DFT results

amorphous HfO2 surface with an F coverage of 6.7 nm⁻², reaction Hf(HCOO)2* + 2 F* → Hf vacancy + HfF2(HCOO)2(g) at a top Hf atom (originally bonded to 5 F and 1 O), 1.19 nm² surface cell by rev-vdW-DF2//r²SCAN+rVV10 (remark: not checked against measurements; one patch of a glass that a learned potential made; the surface is metastable, as it has a lower form) => energy to desorb the etch product 4.44 eV
(100)-oriented β-ZrF4 surface, reaction Zr(acac)3* + F* → Zr vacancy + ZrF(acac)3(g) at a top Zr atom (originally bonded to 6 F), 1.54 nm² surface cell by ωB97M-V//r²SCAN+rVV10 (remark: not checked against measurements; a state may be metastable; crowded by its periodic images) => energy to desorb the etch product 4.64 eV
fluorinated α-Al2O3 (0001) surface with an F coverage of 10.2 nm⁻², reaction Al(PMe3)2* + 3 F* → Al vacancy + AlF3(PMe3)2(g) at a top Al atom (originally bonded to 3 F and 3 O), surface: rebuilt, cell area: 1.37 nm² by ωB97M-V//r²SCAN+rVV10 (remark: not checked against measurements; a state may be metastable; the starting site has a lower form; the surface has many rebuilt forms, and lower ones may exist) => energy to desorb the etch product 4.69 eV
fivefold-coordinated site on the α-AlF3 (01-12) surface, reaction Al(NMe3)2* + 3 F* → Al vacancy + AlF3(NMe3)2(g) at a top Al atom (originally bonded to 5 F), 1.92 nm² surface cell by rev-vdW-DF2//r²SCAN+rVV10 (remark: not checked against measurements; a state may be metastable) => energy to desorb the etch product 2.58 eV
HfF4(100), reaction Hf(THF)* + 4 F* → Hf vacancy + HfF4(THF)(g) at a top Hf atom (originally bonded to 6 F), 1.52 nm² cell by HSE06-D3(BJ)//r²SCAN+rVV10 (remark: not checked against measurements) => energy to desorb the etch product 3.85 eV
β-ZrF4(100) with one added ZrF4 unit, reaction Zr(py)* + 4 F* → ZrF4(py)(g) (py = pyridine) at the added Zr atom (originally bonded to 6 F), 1.54 nm² surface cell by RPBE//r²SCAN+rVV10 (remark: not checked against measurements) => energy to desorb the etch product 0.20 eV
surface-fluorinated β-Ga2O3(010), 11.6 F nm⁻², reaction Ga(dmae)2* + F* → Ga vacancy + GaF(dmae)2(g) (dmae = 2-dimethylaminoethoxide) at a top Ga atom (originally bonded to 3 F and 2 O), 1.37 nm² surface cell by r²SCAN+rVV10 (remark: not checked against measurements; a state may be metastable; the surface is metastable, as it has a lower form) => energy to desorb the etch product 5.82 eV
unmodified (10-10) surface of B4-type (wurtzite) ZnO, reaction ZnCl2(THF)2* + 2 H* (on O) → Zn vacancy holding 2 H + ZnCl2(THF)2(g) at a top Zn atom (originally bonded to 3 O), 1.34 nm² surface cell by RPBE//r²SCAN+rVV10 (remark: not checked against measurements; a state may be metastable) => energy to desorb the etch product 0.83 eV